DFT results

Nb1 Ta1 (P2₁/m) by PBEsol+DMFT => maximum dynamically screened moment of a d shell in the paramagnetic state 0.136 μB, largest equal-time local magnetic moment of any d shell 1.735 μB, QP mass enhancement 1.054
CrSn4 (Im-3m), on the lattice of CrAl4 by PBEsol+DMFT => maximum dynamically screened moment of a d shell in the paramagnetic state 1.015 μB, largest equal-time local magnetic moment of any d shell 2.045 μB, QP mass enhancement 2.101
Ir1 Rh1 Ta1 Zn1 (I4̄m2), uniaxial [001] strain of +1.5% by PBEsol+DMFT => maximum dynamically screened moment of a d shell in the paramagnetic state 0.052 μB, largest equal-time local magnetic moment of any d shell 1.190 μB, QP mass enhancement 1.029
Ca1 Li2 O4 Ti1 (I4̄2m) by PBEsol+DMFT => maximum dynamically screened moment of a d shell in the paramagnetic state 0.000 μB, largest equal-time local magnetic moment of any d shell 1.216 μB
Ir7 Rh2 (P3̄1m) by PBEsol+DMFT => maximum dynamically screened moment of a d shell in the paramagnetic state 0.080 μB, largest equal-time local magnetic moment of any d shell 1.282 μB, QP mass enhancement 1.039
Al1 Cu3 S4 (I4̄2m), +2.25% uniaxial deformation along [001], cell otherwise fixed by PBEsol+DMFT => maximum dynamically screened moment of a d shell in the paramagnetic state 0.037 μB, largest equal-time local magnetic moment of any d shell 0.485 μB, QP mass enhancement 1.034
FeAu2Sb (I4/mmm) by PBEsol+DMFT (remark: not the ground state) => maximum dynamically screened moment of a d shell in the paramagnetic state 2.537 μB, largest equal-time local magnetic moment of any d shell 2.695 μB
LiZrRuAs (F-43m) by PBEsol+DMFT => maximum dynamically screened moment of a d shell in the paramagnetic state 0.041 μB, largest equal-time local magnetic moment of any d shell 1.446 μB
Cd2 Cl1 I5 Mn1 (Cm), uniaxial [100] strain of -1.5% by PBEsol+DMFT => maximum dynamically screened moment of a d shell in the paramagnetic state 4.868 μB, largest equal-time local magnetic moment of any d shell 4.881 μB
Hf2 N4 V1 Zr1 (Pmm2) by PBEsol+DMFT => maximum dynamically screened moment of a d shell in the paramagnetic state 0.496 μB, largest equal-time local magnetic moment of any d shell 1.788 μB, QP mass enhancement 1.334
Cu1 Ga1 O6 W2 (R3), -0.8% (0001) biaxial strain by PBEsol+DMFT => maximum dynamically screened moment of a d shell in the paramagnetic state 0.000 μB, largest equal-time local magnetic moment of any d shell 0.221 μB, QP mass enhancement 1.000
TiSi5C6 (P3m1) by PBEsol+DMFT => maximum dynamically screened moment of a d shell in the paramagnetic state 0.032 μB, largest equal-time local magnetic moment of any d shell 1.467 μB
TaNi (P4/mmm) by PBEsol+DMFT => maximum dynamically screened moment of a d shell in the paramagnetic state 0.073 μB, largest equal-time local magnetic moment of any d shell 1.058 μB, QP mass enhancement 1.163
CaRhP (P63/mmc) by PBEsol+DMFT => maximum dynamically screened moment of a d shell in the paramagnetic state 0.075 μB, largest equal-time local magnetic moment of any d shell 1.115 μB, QP mass enhancement 1.067
Co3 Sc2 Zr1 (P4/mmm) by PBEsol+DMFT => maximum dynamically screened moment of a d shell in the paramagnetic state 0.361 μB, largest equal-time local magnetic moment of any d shell 1.468 μB, QP mass enhancement 1.651
Ca2 Ga3 Ru1 (R3̄m) by PBEsol+DMFT => maximum dynamically screened moment of a d shell in the paramagnetic state 0.137 μB, largest equal-time local magnetic moment of any d shell 1.438 μB, QP mass enhancement 1.095
Mn4 Sc1 Zr1 (F4̄3m) by PBEsol+DMFT => maximum dynamically screened moment of a d shell in the paramagnetic state 0.756 μB, largest equal-time local magnetic moment of any d shell 2.180 μB, QP mass enhancement 1.804
Ag1 Ga1 Ni2 (P4/mmm) by PBEsol+DMFT => maximum dynamically screened moment of a d shell in the paramagnetic state 0.056 μB, largest equal-time local magnetic moment of any d shell 0.981 μB, QP mass enhancement 1.408
Al1 Ca1 Rh1 Zr1 (F4̄3m) by PBEsol+DMFT => maximum dynamically screened moment of a d shell in the paramagnetic state 0.000 μB, largest equal-time local magnetic moment of any d shell 1.221 μB
Ru1 Si2 Ti2 (Immm) by PBEsol+DMFT => maximum dynamically screened moment of a d shell in the paramagnetic state 0.130 μB, largest equal-time local magnetic moment of any d shell 1.625 μB, QP mass enhancement 1.169
Ru2 Si4 Ti1 V1 (P4/mmm) by PBEsol+DMFT => maximum dynamically screened moment of a d shell in the paramagnetic state 0.186 μB, largest equal-time local magnetic moment of any d shell 1.853 μB, QP mass enhancement 1.149
Co2 Fe1 Ga4 (I4/mmm) by PBEsol+DMFT => maximum dynamically screened moment of a d shell in the paramagnetic state 0.395 μB, largest equal-time local magnetic moment of any d shell 1.774 μB, QP mass enhancement 1.563
NiAs-type CrS (P63/mmc), on the lattice of NbS by PBEsol+DMFT => maximum dynamically screened moment of a d shell in the paramagnetic state 3.682 μB, largest equal-time local magnetic moment of any d shell 3.864 μB
Hf1 S4 Se2 V2 (P3̄m1), same cell size and shape as HfZr₂S₄Se₂ by PBEsol+DMFT => maximum dynamically screened moment of a d shell in the paramagnetic state 1.265 μB, largest equal-time local magnetic moment of any d shell 2.057 μB, QP mass enhancement 2.310
Co1 Ga1 Hf1 Mg1 (F4̄3m) by PBEsol+DMFT => maximum dynamically screened moment of a d shell in the paramagnetic state 0.566 μB, largest equal-time local magnetic moment of any d shell 1.508 μB, QP mass enhancement 1.850
Nb2 S1 (P4/nmm), +3% uniaxial deformation along [110], cell otherwise fixed by PBEsol+DMFT => maximum dynamically screened moment of a d shell in the paramagnetic state 0.121 μB, largest equal-time local magnetic moment of any d shell 1.712 μB, QP mass enhancement 1.116
C1 Ti2 (P3̄1m), same cell size and shape as W₂C by PBEsol+DMFT => maximum dynamically screened moment of a d shell in the paramagnetic state 0.157 μB, largest equal-time local magnetic moment of any d shell 1.578 μB, QP mass enhancement 1.181
MoTe2 (P-6m2) by PBEsol+DMFT => maximum dynamically screened moment of a d shell in the paramagnetic state 0.000 μB, largest equal-time local magnetic moment of any d shell 1.786 μB
Hf1 S2 Te2 V1 (P3̄m1) by PBEsol+DMFT => maximum dynamically screened moment of a d shell in the paramagnetic state 1.813 μB, largest equal-time local magnetic moment of any d shell 2.313 μB, QP mass enhancement 3.102
Sr2IrRuFe2Si4 (C222) by PBEsol+DMFT => maximum dynamically screened moment of a d shell in the paramagnetic state 0.510 μB, largest equal-time local magnetic moment of any d shell 1.766 μB, QP mass enhancement 1.427
B4 Fe1 (Immm) by PBEsol+DMFT => maximum dynamically screened moment of a d shell in the paramagnetic state 0.000 μB, largest equal-time local magnetic moment of any d shell 1.566 μB, QP mass enhancement 1.089
RuPt2Al3 (P4/mmm) by PBEsol+DMFT => maximum dynamically screened moment of a d shell in the paramagnetic state 0.047 μB, largest equal-time local magnetic moment of any d shell 1.352 μB, QP mass enhancement 1.027